Calculations on InZnNb₂ (P4/mmm) with r2SCAN yield a partial DOS of Nb 4d states at E_F per eV and Nb atom of 0.61, a partial DOS of Zn 3d states at E_F per eV and Zn atom of 0.014, a partial DOS of In 5s states at E_F per eV and In atom of 0.021 and a partial DOS of In 5p states at E_F per eV and In atom of 0.098. Calculations on Co₂Sc₂Pa (Immm) with r2SCAN yield a partial DOS of Pa 6d states at E_F per eV and Pa atom of 0.77, a partial DOS of Pa 5f states at E_F per eV and Pa atom of 0.57, a partial DOS of Sc 3d states at E_F per eV and Sc atom of 0.80 and a partial DOS of Co 3d states at E_F per eV and Co atom of 0.55.